Calculated properties

## TiBr4 adsorbed on the clean Cu(111) surface, coverage 1.14 per nm², intact
rev-vdW-DF2 results
remark: the same calculation in r2SCAN+rVV10 missed its lab check
adsorption energy (negative if bound): -1.40 eV

## low-density amorphous InGaZnO4 (4.75 g/cm³), Zn atom (bonded to 4 O at 1.84 to 2.46 Å), defect-free, quenched sample 3
DFT-r2SCAN results
remark: such values missed their lab check; a learned potential made the glass; the sign means little, as η is near 1
zinc-67 quadrupolar coupling C_Q: -42.5 MHz
electric field gradient asymmetry parameter: 0.92

## Ca-substituted m-phase ZrO2 (P21/c) with a Ca cation fraction of 3.12% and a compensating O-vacancy fraction of 1.56%, clamped to the polar phase's (111) plane at +1% biaxial strain, in its own lowest orientation, one quasi-random Zr31CaO63 cell
DFT (LDA) results
remark: not checked against measurements
total energy relative to the ferroelectric orthorhombic (Pca2_1) film: 24.0 meV per formula unit

## CO adsorbed on Ru(0001) precovered with 5.9 CO per nm², 1.02 nm² cell
rev-vdW-DF2 results
remark: this method missed its lab check on clean surfaces
adsorption energy E_ads (negative = bound): -1.90 eV
adsorption energy penalty vs. the clean surface (positive = weaker binding): 0.12 eV

## Si(100) 2×1 with both atoms of every dimer bearing one Cl, etch step (*Si)SiCl3 + Cl(g) → *Si• + SiCl4(g) (Cl• breaking the last Si-Si back bond; once the site has reacted with 2 Cl2; Ge in place of one of the site's Si neighbours), 1.18 nm² cell
HSE06-D3(BJ)//r2SCAN+rVV10 with a ωB97M-V cluster correction results
remark: r2SCAN+rVV10 missed its lab check on barriers; a lower path may exist; includes the strain of a crowded layer; semilocal DFT tends to lower or remove radicals' barriers
activation barrier relative to the adsorbed state: 0.70 eV

## amorphous In-Ga-Zn oxide (In:Ga:Zn = 1:2:1), metal atom (of those within 4 Å) whose 1s level changes most at interstitial H (charge +1)
LAK ΔSCF on r2SCAN geometries results
remark: not checked against measurements; a learned potential made the glass; without the cell's charged background, about 0.2 eV higher per unit of positive charge; some sites include a lasting rearrangement of the glass
average Zn 2p chemical shift at 5 zinc sites from the mean zinc binding energy in the defect-free film: 0.30 eV
lower end of the range of Zn 2p binding-energy shifts ΔE_b at 5 Zn sites (zero at the Zn mean of the film without defects): 0.17 eV
Zn 2p binding energy minus its mean over Zn atoms in the defect-free film, highest of 5 sites where the atom in question is Zn: 0.41 eV

## TiN(100) (clean surface), surface N atom (bonded to 5 Ti, and to Al of the adsorbate; 0.2 Å above the adsorbate-free surface's top heavy atom) beside intact adsorbed AlCl3, coverage 0.86 per nm²
r2SCAN ΔSCF on r2SCAN+rVV10 geometries results
remark: its lab check passed, but had no case like this
Fermi-referenced N 1s XPS binding energy calibrated to a single measured peak: 397.35 eV
N 1s CLS relative to the substrate component: 0.13 eV
initial-state component of the N 1s binding energy shift with respect to the substrate line: -0.05 eV
core-hole screening contribution to the N 1s BE shift relative to the substrate signal: 0.18 eV

## a-Al2O3 (7.2 OH/nm²), reaction Mo(MeCp)(CO)2(NO) → Mo(MeCp)(CO)(NO)* + CO (Mo(MeCp)(CO)2(NO) = dicarbonyl(methylcyclopentadienyl)(nitrosyl)molybdenum) at a full inhibitor layer of (dimethylamino)trimethylsilane (bound by SiMe3(NMe2) + H* → SiC3H9* + C2H7N; 2.7 per nm²), 1.11 nm² cell
HSE06-D3(BJ)//r2SCAN+rVV10 results
remark: not checked against measurements; an unconfirmed saddle; one patch of a glass that a learned potential made; the slab has a lower form
saddle-point energy relative to the isolated reactants: 1.93 eV
activation energy from the adsorbed state: 2.74 eV
inhibitor-induced shift in transition-state energy (inhibited minus uninhibited surface, each at its best site): 1.81 eV

## cubic nickel monoaluminide (space group Pm-3m), glide by [001] on the (110) slip plane, under 2% compressive biaxial strain in the plane
PBEsol on r2SCAN geometries results
remark: not checked against measurements
unstable stacking fault energy γ_usf with in-plane relaxation also allowed: 757 mJ/m²

## cubic tantalum metal (space group Im-3m), H interstitial defect (H_{i}), 108-site supercell
DFT-r2SCAN results
q_Bader(H): -0.70 e
minimum H-Ta distance: 1.92 angstrom
H coordination number (CN): 4
relaxation volume ΔV_rel: 2.7 Å^3
minimum elastic dipole eigenvalue P_min: 3.4 eV
middle eigenvalue of the elastic dipole P_ij: 3.4 eV

## pristine W(110), B atom (in BCl; bonded to Cl, and to 4 W of the surface) of reacted BCl3 (split into BCl (on W) and 2 × Cl (on W)), coverage 0.88 per nm²
RPBE ΔSCF on r2SCAN+rVV10 geometries results
remark: its lab check passed, but had no case like this; other products may be lower
Fermi-referenced B 1s XPS binding energy calibrated to a single measured peak: 188.67 eV

## Si2ON2 (space group Cmc21), As on Si's site
r2SCAN with HSE06 band edges results
remark: an unsure finite-size correction; the host's gap may be too narrow; this method missed its lab check
(−1/−3) thermodynamic transition level above the valence band edge: 5.63 eV
(−1/−3) thermodynamic transition level below the conduction band edge: 0.98 eV

## reaction Mo(EtCp)2* → Mo(cyclo[C(CHCH3)CHCHCHCH])(EtCp)* + H* on Mo(110)
harmonic transition-state theory on r2SCAN+rVV10//rev-vdW-DF2 results
remark: the same calculation in rev-vdW-DF2 missed its lab check on barriers
base-10 logarithm of the forward reaction rate constant in s⁻¹ at 200 °C: 7.9
base-10 logarithm of the forward reaction rate constant in s⁻¹ at 300 °C: 8.8
base-10 logarithm of the forward reaction rate constant in s⁻¹ at 400 °C: 9.5
log10 of the reverse reaction rate per site in s⁻¹ at unit coverages and 300 °C: 2.9

## one N atom replacing one O atom in amorphous In-Ga-Zn oxide (In:Ga:Zn atomic ratio 1:3:2), Fermi level at the conduction band minimum, against ½N2 and ½O2
HSE06 (relaxed in HSE06) results
remark: a learned potential made the glass; not checked against measurements, and a related check on crystals missed
site-to-site standard deviation of the formation energy in charge state +1: 0.35 eV
site-to-site standard deviation of the formation energy in charge state 0: 0.22 eV
site-to-site standard deviation of the formation energy in charge state -1: 0.28 eV

## amorphous indium gallium zinc oxide with an atomic ratio of In:Ga:Zn = 3:1:1, Zn atom (bonded to 4 O; 2.71 Å from the defect) at interstitial H (charge -1; as a hydroxyl; nearest metals Ga at 2.4 Å, Zn at 2.7 Å, Ga at 2.8 Å, Zn at 2.8 Å and Zn at 3.0 Å)
LAK on r2SCAN geometries results
remark: such values missed their lab check; a learned potential made the glass; it may ionize in a larger cell; metals trap two of the electrons, and in HSE06 such forms are almost never as stable as charge +1; includes a lasting rearrangement of the glass
zinc-67 quadrupolar coupling C_Q: -15.5 MHz

## wurtzite gallium(III) nitride (space group P63mc), Sb substituting for N (SbN), net spin 1 μB at charge +3 and 2 μB at charge +2
DFT-r2SCAN results
remark: the spin is unsure; a lower electronic state was found; one charge would lose its carrier to a band; such energies were too low in their lab check
vertical photoluminescence energy for electron capture at charge +3: 1.01 eV
vertical photoionization energy for hole emission from charge state +3: 1.35 eV

## a-SiO2 (4.1 OH/nm²), reaction OH* + Hthd → thd* + H2O (Hthd = 2,2,6,6-tetramethyl-3,5-heptanedione (enol)), 1.45 nm² cell, gas at 10 Pa
transition-state theory on optB88-vdW//r2SCAN+rVV10 results
remark: r2SCAN+rVV10 missed its lab check on sticking probabilities; one patch of a glass that a learned potential made; the slab has a lower form
activation energy of the reaction from the adsorbed state, from the local Arrhenius slope at 250 °C: 1.19 eV
log10 of the surface reaction rate constant relative to the adsorbed state, k in s⁻¹, T = 250 °C: 0.5
decadic logarithm of the reverse reaction rate constant, k in s⁻¹, at 250 °C: 6.7
lg of the reactive collision probability at the surface at 250 °C: -4.4

## clean Si0.5Ge0.5(001)-2×1, reaction AsH3(g) → AsH2* + H* (dissociative adsorption) at the two atoms of one dimer (bare Si and bare Si), 2.46 nm² cell
transition-state theory on rev-vdW-DF2//r2SCAN+rVV10 results
remark: r2SCAN+rVV10 missed its lab check on barriers; one random arrangement of the alloy
lg(k/s⁻¹), adsorbed state → TS, at 800 °C: 9.5
lg(k/s⁻¹), adsorbed state → TS, at 1000 °C: 10.0

## Si–N bond cleavage by aqueous HF2⁻ in the silicon nitride cluster model Si(NH2)3-NHSi(NH2)3, 3 further explicit waters, etchant at 1 mol/L, associative path
r2SCAN-D4/SMD//B3LYP-D4 results
remark: this method missed its lab check; in ωB97M-V/SMD it lies below a neighboring minimum, so is no barrier from that side
free energy of the hydrogen-transfer transition state TS2 with respect to the isolated reactants at 25 °C: 5.7 kJ mol⁻¹

## layered hexagonal phase of GaN with an yttrium cation fraction of 33.3%, constrained to stay flat, clamped to the wurtzite phase's (0001) plane at -3% biaxial strain, one quasi-random Ga32Y16N48 cell
r2SCAN+rVV10 results
mean Ga charge state from Bader partitioning, positive for electron loss: 1.57 e
mean Y charge state from Bader partitioning, positive for electron loss: 2.00 e
mean N charge state from Bader partitioning, positive for electron loss: -1.72 e

## cubic germanium (space group Fd-3m), Cu interstitial at an extrinsic (111) SF, charge +1
HSE06 on r2SCAN geometries (VASP) results
remark: not checked against measurements
segregation energy at the most favorable site in or next to the fault (negative if bound): -0.062 eV

## amorphous indium gallium zinc oxide with an atomic ratio of In:Ga:Zn = 4:2:3, In atom (neighbours O at 2.07, 2.17, 2.18, 2.23, 2.26 and 2.35 Å; nearest metal Zn at 3.17 Å; 2.71 Å from the defect) at interstitial H (charge +1; as a hydroxyl; nearest metals In at 2.6 Å, In at 2.6 Å, In at 2.7 Å, Ga at 2.8 Å and In at 3.0 Å)
HSE06 on r2SCAN geometries results
remark: such values missed their lab check, which had only other elements; a learned potential made the glass; the sign means little, as η is near 1
¹¹⁵In quadrupolar coupling constant C_Q: 204 MHz
electric field gradient asymmetry parameter: 0.94

## 2-atom Ag cluster on clean beta-phase Si3N4(0001), lowest form found, unreacted with the surface
DFT-PBEsol results
remark: the same calculation in r2SCAN+rVV10 missed its lab check; the surface is metastable, as it has a lower form; the flat form isn't level
cluster binding energy per atom vs. separated adatoms on the surface (positive = bound): 0.15 eV
detachment energy of one atom to an isolated adatom: 0.30 eV
formation energy per atom relative to the bulk metal: 0.51 eV
cluster binding energy per atom with respect to atoms in vacuum (> 0 if bound): 2.57 eV

## breakup of surface-bound CCCCC into adsorbed CCCC and a C adatom on the ruthenium/silicon-terminated (110) face of RuSi with the CsCl crystal structure
r2SCAN+rVV10//rev-vdW-DF2 results
remark: not checked against measurements; the surface itself rearranges
reaction energy with each species adsorbed separately: 0.21 eV